DFT results

LAK on r²SCAN geometries run on low-density non-crystalline InGaZnO₄ (mass density 5.24 g/cm³), O atom (bonded to 2 In and 1 Ga; 3.11 Å from the defect) at an O vacancy (charge +2; the missing O was bonded to 1 In, 1 Ga and 2 Zn; nearest metals In at 2.3 Å, Zn at 2.4 Å, Zn at 2.5 Å, Ga at 2.8 Å and Zn at 3.4 Å) (remark: such values missed their lab check; a learned potential made the glass) finished: ¹⁷O quadrupolar coupling constant C_Q = 5.64 MHz